[HSE12s] A15 Nb3Pt (Pm-3n), Mg substituting for Pt, 1 in 8: average DOS within approximately ±0.4 eV of the Fermi level = 0.766 states/eV per atom
[r2SCAN+SOC] Mg₄Au₃Ga (P4/mmm), (110)-oriented surface, t_film = 9.3 Å: calculated band gap Eg = 0.00 eV
[HSE06+D3(BJ)] TaNbS4 (P2/m): calculated band gap Eg = 0.00 eV
[PBEsol] Ga₅NAs₄ (Imm2): wavenumber of the lowest-lying optical phonon at the Brillouin zone centre (negative if imaginary) = 60.89 cm^-1
[r2SCAN+SOC] Ti₄WAl₂C₃ (R3m): average DOS within approximately ±0.4 eV of the Fermi level = 0.335 states/eV per atom
[HSE06] BaAuGe (P6₃/mmc), Rb-for-Ba substitution, 5.56% Rb substitution: average DOS within approximately ±0.4 eV of the Fermi level = 0.591 states/eV per atom
[r2SCAN] K₂TlBr₃ (Immm), (010)-oriented surface, t_film = 16.3 Å: electron affinity (EA) = 1.62 eV
[LDA] MnSb₄Se₇ (C2/m), I-for-Se substitution (next to 1 Mn and 3 Sb), 1/21 substitution (remark: not the ground state; doubtful: the moment doesn't fit the electron count, so bands are partly filled on this k-mesh): total spin magnetic moment of the cell = 14.5 μ_B, max. atomic spin moment ms = 4.059 μ_B
[PBEsol] MgCd₅STe₅ (P3m1), Bi-for-S substitution, 1/4 substitution: calculated widest band gap in the vicinity of the Fermi level = 0.474 eV, calculated highest occupied to lowest unoccupied eigenvalue gap = 0.000 eV
[PBEsol] Pb₄GeTe₅ (I4): Hill-averaged shear modulus GH = 25.34 GPa, E_Hill = 63.34 GPa, stiffness matrix element C11 = 111.6 GPa, stiffness matrix element C12 = 20.41 GPa, stiffness matrix element C13 = 4.37 GPa
[HSEsol] SrSn₂Se₃ (P-3m1), (10-10)-oriented surface, t_film = 7.4 Å: calculated band gap Eg = 0.85 eV
[PBEsol+SOC] ZrIrAs (P31m), neutral As monovacancy (next to 3 Ir and 6 Zr), 27-atom supercell, referenced to the pure elements: defect formation energy = 2.71 eV
[r2SCAN-L] ZrTiCoNiGe₂ (Pm) (remark: doubtful: it includes the strain energy of another functional's geometry): mixing enthalpy with respect to Pmc21 Zr₂CoNiGe₂ and Pmc21 Ti₂CoNiGe₂ = 14.85 meV atom⁻¹
[PET-OMAD-S (machine-learned potential)] ordered GaP₀.₅As₀.₅ (P2₁/m), (010)-oriented surface, t_film = 5.9 Å: surface formation energy = 0.74 J m⁻²
[r2SCAN] Nb5Co (P4/mmm): atomic volume = 16.7 Å³/atom
[rev-vdW-DF2] RhPtGe (F-43m), neutral Pt-on-Rh antisite defect, supercell size: 24 atoms: average DOS within approximately ±0.4 eV of the Fermi level = 0.321 states/eV per atom
[PBEsol] Ag₂TeI₄ (I4/m), (100)-oriented surface, t_film = 8.0 Å: IP = 5.95 eV
[HISS] V₅W₂Cr (I4/mmm), (100)-oriented surface, t_film = 10.6 Å: average DOS within approximately ±0.2 eV of the Fermi level = 0.784 states/eV per atom
[r2SCAN] ordered Ga₀.₂₅Al₀.₇₅N (P-4m2), Cd-for-Al substitution (site 2 of 2), 1/24 substitution: cell parameter a = 3.133 angstrom, unit cell dimension c = 8.813 angstrom, mean dopant-site bond length (CN = 4) = 2.164 angstrom, lattice volume change on a per-atom basis = 1.406 %
[PBEsol] Ca₂CuZn₄Ge₃ (C222): average DOS within approximately ±0.4 eV of the Fermi level = 0.257 states/eV per atom
[r2SCAN] kesterite Cu₂ZnSnSe₄, Ge-for-Cu substitution (site 1 of 2), 1/8 substitution: calculated highest occupied to lowest unoccupied eigenvalue gap = 0.000 eV
[vdW-DF-cx] Na₅CuN₂ (I4/mmm) (remark: doubtful: it includes the strain energy of another functional's geometry): formation energy = 0.05 eV/atom
[revTPSS] NaAlSe2 (I-42d) (remark: doubtful: it includes the strain energy of another functional's geometry): formation energy = -1.08 eV/atom
[sX-LDA] BeZn4S5 (I-4m2), (100) surface, 7.4 Å film: electron affinity (EA) = 3.25 eV